Simulation summary

1. single Ru atom adsorbed on Ag(100): transition-state theory on r2SCAN+rVV10 (remark: this method missed its lab check on barriers; the prefactor is assumed, and may be tenfold off) atomic exchange rate per path, adatom with surface atom, at 25 °C 11000 s⁻¹, atomic exchange rate per path, adatom with surface atom, at 100 °C 580000 s⁻¹, atomic exchange rate per path, adatom with surface atom, at 250 °C 5.3e+07 s⁻¹, atomic exchange rate per path, adatom with surface atom, at 400 °C 6.6e+08 s⁻¹